Ca4Ag5Au2 [P2/m]
functional: r2SCAN
colour parameter L*: 84
CIELAB a*: 1
colour coordinate b*: 4
C*: 4